Sc₂Co₁₂P₇ (No. 174), neutral vacancy on the Sc sublattice (18-fold site), supercell size: 42 atoms
functional: DFT-PBEsol
remark: doubtful: the average over energy may be far from the value at the Fermi level itself, and can even change the other way
DOS within ~0.4 eV of EF: 0.705 states/eV per atom
spin polarization near the Fermi level: -0.90 %

YbZn₂As₂ (112̄0) surface (No. 164), slab thickness = 6.2 Å
functional: DFT-r2SCAN
CBM depth below vacuum: 3.6 eV

NaAlSe₂ (No. 122), neutral vacancy on the Se sublattice, supercell size: 32 atoms
functional: WC
calculated largest Eg near the Fermi energy: 2.349 eV
calculated energy gap between occupied and unoccupied states: 2.349 eV

RhNbO4, (001) film, about 13 Å thick (on the ordered crystal's own axes), with S for the outermost O
functional: DFT-HSE06
CBM depth below vacuum: 5.3 eV

YMoN₃ (No. 26)
functional: mTASK
calculated minimum direct energy gap: 2.287 eV

NaScPb₂O₆ (No. 146), neutral vacancy on the O sublattice (site 1 of 2), vs. pure elements, 30 atoms/cell
functional: DFT-PBEsol
defect formation enthalpy ΔHf: 2.0 eV

BSe (No. 164), two-dimensional structure, 3-layer slab
functional: r²SCAN+D4
CBM depth below vacuum: 2.8 eV

Y₆In₂CO (No. 225), B substitutional on O, sublattice concentration 1/4
functional: DFT-r2SCAN
lattice constant a: 9.759 angstrom
doped-site bond distance d_avg, averaged over the 6 nearest neighbours: 2.467 angstrom
change in average atomic volume: 2.435 %

NiAs-type SnCu (No. 194), Ni substitutional on Cu, sublattice concentration 1/16
functional: DFT-HSE06
substitution energy E_sub: -0.6 eV

CaPt₃B (No. 187), neutral Ca on the Pt site, vs. pure elements, 30 atoms/cell
functional: SevenNet-0 (machine-learned potential)
defect formation enthalpy ΔHf: 0.3 eV

Ti₅In (No. 38)
functional: DFT-r2SCAN
cell volume per atom: 18 Å³/atom

Sn5PbSiO8 (P1), close pair
functional: TM
remark: doubtful: it includes the strain energy of another functional's geometry
pair association energy (negative favors association): 0.043 eV

ordered InSe₀.₅S₀.₅ (No. 44)
functional: rVV10
Voigt–Reuss–Hill shear modulus: 13.70 GPa
Young's modulus (Voigt–Reuss–Hill average): 35.52 GPa
Poisson's ratio from the Hill-averaged bulk and shear moduli: 0.296

Au₂Ag (No. 70), In substitutional on Ag, sublattice concentration 1/8
functional: r²SCAN+rVV10
remark: doubtful: it includes the strain energy of another functional's geometry
substitution energy E_sub: -0.5 eV

stannite-type Ag₂ZnSnS₄
functional: DFT-HSE06
calculated band-gap energy: 1.4 eV

WMoS₃Se, Sb substitutional on Se in a sheet, sublattice concentration 1/6
functional: rev-vdW-DF2
remark: doubtful
WF: 5.5 eV

Fe₇Pt (No. 229), neutral N interstitial, supercell size: 32 atoms
functional: GAM
DOS within ~0.4 eV of EF: 0.641 states/eV per atom
spin polarization near the Fermi level: -51.52 %
M_tot per cell: 80.79 μ_B
largest local spin magnetic moment μ_spin: 2.877 μ_B

Sr₃Mg₂ (No. 123)
functional: BLYP
remark: doubtful: it includes the strain energy of another functional's geometry
formation energy from the elements: -0.1 eV/atom

ZrAg2In (Fm-3m), neutral In vacancy, 32-atom cell
functional: DFT-r2SCAN
average outward breathing displacement of the defect's nearest neighbours: -0.264 angstrom
greatest distance moved by any host atom: 0.264 angstrom

VMo₄ (0001) surface (No. 166), slab thickness = 17.9 Å
functional: SevenNet-0 (machine-learned potential)
surface energy: 3.2 J m⁻²

ScZnSn (Pnma), (001) surface, 12.3 Å film
functional: HSEsol
WF: 4.4 eV

TaNi5 (Cmmm), (100) surface, 3.6 Å film
functional: DFT-r2SCAN
surface energy: 2.7 J m⁻²

La₂PdSi₃ (No. 191), neutral interstitial La, supercell size: 24 atoms
functional: rMGGAC
DOS within ~0.4 eV of EF: 0.374 states/eV per atom

Ta₂CN (110) surface (No. 36), slab thickness = 8.2 Å
functional: DFT-r2SCAN
DOS within ~0.2 eV of EF: 0.351 states/eV per atom

Pt₂Ni (001) surface (No. 139), slab thickness = 5.5 Å
functional: HSEsol
remark: doubtful: it includes the strain energy of another functional's geometry
surface energy: 1.9 J m⁻²

Pb7SSe4Te2 (C2/m), neutral Se vacancy (site 1 of 2), 42-atom cell
functional: DFT-r2SCAN
average outward breathing displacement of the defect's nearest neighbours: -0.142 angstrom
greatest distance moved by any host atom: 0.404 angstrom

Ba₂SrAu (No. 123), neutral interstitial Au, supercell size: 32 atoms
functional: r²SCAN+SOC
DOS within ~0.4 eV of EF: 0.930 states/eV per atom

Ruddlesden–Popper NaPrTiO₄ (100) surface, slab thickness = 3.7 Å
functional: DFT-PBEsol
CBM depth below vacuum: 2.7 eV

ZrRu₂Si₂, (100)-oriented slab, thickness t ≈ 8 Å (ordered-cell indices), Ni substitution at the outermost Ru sites
functional: DFT-HSE06
remark: doubtful
WF: 4.6 eV

Sn₂Te₅ (010) surface (No. 12), slab thickness = 8.6 Å
functional: DFT-HSE06
ionisation energy: 5.0 eV

Ir₃Rh (100) surface (No. 139), slab thickness = 5.7 Å
functional: r²SCAN+rVV10
surface energy: 3.5 J m⁻²

Y₃PdAl₃Si₂ (101̄0) surface (No. 189), slab thickness = 5.9 Å
functional: DFT-r2SCAN
surface energy: 1.3 J m⁻²